Computed values

Crystal  Theory  Remark  Log10 of the desorption rate constant in s⁻¹ (200 °C)  Log10 of the desorption rate constant in s⁻¹ (300 °C)  Log10 of the desorption rate constant in s⁻¹ (400 °C)
AlCp adsorbed on Al/Sc-terminated Al3Sc(111)  detailed balance with unit sticking on RPBE//rev-vdW-DF2  the same calculation in rev-vdW-DF2 missed its lab check on binding energies  3.5  5.6  7.0